First-principles data

amorphous InGaZnO4 of low density (5.24 g/cm³), O atom (bonded to 1 In, 2 Ga and 1 Zn; 3.80 Å from the defect) at an O vacancy holding one H (charge -1; as H on metal; the missing O was bonded to 1 Ga and 2 Zn; nearest metals Zn at 1.3 Å, Zn at 1.6 Å, Ga at 1.7 Å, In at 3.1 Å and Zn at 3.5 Å) by r2SCAN (remark: such values missed their lab check; a learned potential made the glass; metals trap two of the electrons, and in HSE06 such forms are almost never as stable as charge +1) => ¹⁷O quadrupole coupling constant (C_Q) -1.84 MHz, quadrupolar asymmetry 0.46
amorphous oxide with a metal composition of In:Ga:Zn = 1:3:2, O atom (bonded to 1 In and 2 Ga; 2.67 Å from the defect) at interstitial H (charge +1; as a hydroxyl; nearest metals Ga at 2.5 Å, Ga at 2.6 Å, In at 2.9 Å, In at 3.3 Å and Zn at 3.5 Å) by r2SCAN (remark: such values missed their lab check; a learned potential made the glass) => ¹⁷O quadrupole coupling constant (C_Q) 4.02 MHz, quadrupolar asymmetry 0.56
amorphous oxide with a metal composition of In:Ga:Zn = 5:1:6, O atom (bonded to 2 In and 2 Zn at 1.93 to 2.44 Å), defect-free, melt-quenched sample 3 by LAK on r2SCAN geometries (remark: such values missed their lab check; a learned potential made the glass) => ¹⁷O quadrupole coupling constant (C_Q) 2.30 MHz
amorphous oxide with a metal composition of In:Ga:Zn = 1:3:6, O atom (bonded to 4 Zn; 2.96 Å from the defect) at an O vacancy holding two H (charge 0; as two H on metals; the missing O was bonded to 1 Ga and 3 Zn; nearest metals Ga at 1.9 Å, Zn at 2.0 Å, Zn at 2.0 Å, Zn at 2.3 Å and Ga at 3.4 Å) by HSE06 on r2SCAN geometries (remark: such values missed their lab check; a learned potential made the glass) => ¹⁷O quadrupole coupling constant (C_Q) -3.37 MHz
a-In-Ga-O (cation ratio In:Ga = 3:1), O atom (bonded to 4 In at 2.08 to 2.35 Å), defect-free, melt-quenched sample 3 by r2SCAN (remark: such values missed their lab check; a learned potential made the glass) => ¹⁷O quadrupole coupling constant (C_Q) 4.12 MHz, quadrupolar asymmetry 0.46
a-In-Zn-O (cation ratio In:Zn = 2:1), O atom (bonded to 4 In; 3.24 Å from the defect) at an O vacancy holding one H (charge -1; as H on metal; the missing O was bonded to 3 In; nearest metals In at 2.0 Å, In at 2.0 Å, In at 2.2 Å, In at 3.3 Å and In at 3.8 Å) by HSE06 on r2SCAN geometries (remark: such values missed their lab check; a learned potential made the glass; the structure isn't a minimum in HSE06; it may ionize in a larger cell; metals trap two of the electrons, and in HSE06 such forms are almost never as stable as charge +1; includes a lasting rearrangement of the glass) => ¹⁷O quadrupole coupling constant (C_Q) 2.55 MHz
amorphous In-Ga-Zn oxide (In:Ga:Zn = 4:2:3), O atom (bonded to 2 In and 2 Zn at 1.93 to 2.38 Å), defect-free, quenched sample 1 by r2SCAN (remark: such values missed their lab check; a learned potential made the glass) => ¹⁷O quadrupole coupling constant (C_Q) 2.12 MHz, quadrupolar asymmetry 0.46
amorphous oxide with a metal composition of In:Ga:Zn = 1:2:1, O atom (bonded to 1 In and 2 Ga; 2.85 Å from the defect) at interstitial H (charge -1; as a hydroxyl; nearest metals Ga at 2.3 Å, In at 2.5 Å, Ga at 2.6 Å, In at 2.8 Å and Ga at 2.9 Å) by HSE06 on r2SCAN geometries (remark: such values missed their lab check; a learned potential made the glass; it may ionize in a larger cell; metals trap two of the electrons, and in HSE06 such forms are almost never as stable as charge +1; includes a lasting rearrangement of the glass) => ¹⁷O quadrupole coupling constant (C_Q) 5.54 MHz
amorphous In-Ga-Zn oxide (In:Ga:Zn = 3:1:2), O atom (bonded to 2 In and 1 Ga; 3.92 Å from the defect) at interstitial H (charge -1; as a hydroxyl; nearest metals In at 2.6 Å, In at 2.7 Å, In at 3.0 Å, In at 3.0 Å and In at 3.1 Å) by LAK on r2SCAN geometries (remark: such values missed their lab check; a learned potential made the glass; the structure isn't a minimum in HSE06; it may ionize in a larger cell; metals trap two of the electrons, and in HSE06 such forms are almost never as stable as charge +1; includes a lasting rearrangement of the glass) => ¹⁷O quadrupole coupling constant (C_Q) 5.31 MHz
amorphous oxide with a metal composition of In:Ga:Zn = 2:1:1, O atom (bonded to 1 In, 1 Ga and 1 Zn; 2.66 Å from the defect) at interstitial H (charge +1; as a hydroxyl; nearest metals Ga at 2.3 Å, In at 2.4 Å, Ga at 2.5 Å, Ga at 2.8 Å and In at 3.0 Å) by r2SCAN (remark: such values missed their lab check; a learned potential made the glass) => ¹⁷O quadrupole coupling constant (C_Q) -4.56 MHz, quadrupolar asymmetry 0.73
amorphous oxide with a metal composition of In:Ga:Zn = 2:1:2, O atom (bonded to 2 In and 1 Zn; to 2 In and 2 Zn without the defect; 2.97 Å from the defect) at interstitial H (charge -1; as a hydroxyl; nearest metals Zn at 2.5 Å, In at 2.7 Å, Ga at 2.7 Å, Ga at 2.9 Å and Ga at 3.0 Å) by r2SCAN (remark: such values missed their lab check; a learned potential made the glass; it may ionize in a larger cell; metals trap two of the electrons, and in HSE06 such forms are almost never as stable as charge +1; includes a lasting rearrangement of the glass) => ¹⁷O quadrupole coupling constant (C_Q) 4.17 MHz, quadrupolar asymmetry 0.70
amorphous oxide with a metal composition of In:Ga:Zn = 10:1:1, O atom (bonded to 3 In; 3.75 Å from the defect) at interstitial H (charge -1; as a hydroxyl; nearest metals Ga at 2.4 Å, In at 2.8 Å, In at 3.0 Å, In at 3.1 Å and In at 3.1 Å) by r2SCAN (remark: such values missed their lab check; a learned potential made the glass; metals trap two of the electrons, and in HSE06 such forms are almost never as stable as charge +1; includes a lasting rearrangement of the glass) => ¹⁷O quadrupole coupling constant (C_Q) 5.11 MHz, quadrupolar asymmetry 0.43
a-In-Zn-O (cation ratio In:Zn = 1:3), O atom (bonded to 1 In and 3 Zn at 1.98 to 2.27 Å), defect-free, melt-quenched sample 4 by r2SCAN with semicore states (remark: such values missed their lab check; a learned potential made the glass) => ¹⁷O quadrupole coupling constant (C_Q) 2.02 MHz
amorphous Ga-Zn oxide (Ga:Zn = 1:1), O atom (bonded to 2 Ga and 1 Zn at 1.81 to 1.96 Å), defect-free, quenched sample 2 by r2SCAN with semicore states (remark: such values missed their lab check; a learned potential made the glass) => ¹⁷O quadrupole coupling constant (C_Q) 5.07 MHz
amorphous oxide with a metal composition of In:Ga:Zn = 3:1:1, O atom (bonded to 4 In; 2.91 Å from the defect) at an O vacancy (charge 0; the missing O was bonded to 3 In and 1 Ga; nearest metals Ga at 1.6 Å, In at 1.8 Å, In at 2.4 Å, In at 2.7 Å and In at 3.4 Å) by LAK on r2SCAN geometries (remark: such values missed their lab check; a learned potential made the glass) => ¹⁷O quadrupole coupling constant (C_Q) 3.67 MHz
a-In-Ga-O (cation ratio In:Ga = 1:5), O atom (neighbours Ga at 1.84 Å (which has 4 O), Ga at 1.89 Å (4 O), In at 2.20 Å (5 O); 2.44 Å from the defect) at an O vacancy (charge +2; the missing O was bonded to 3 Ga; nearest metals Ga at 2.1 Å, Ga at 2.6 Å, Ga at 2.7 Å, Ga at 3.1 Å and Ga at 3.4 Å) by HSE06 on r2SCAN geometries (remark: such values missed their lab check; a learned potential made the glass; includes a lasting rearrangement of the glass) => ¹⁷O quadrupole coupling constant (C_Q) 6.41 MHz, quadrupolar asymmetry 0.47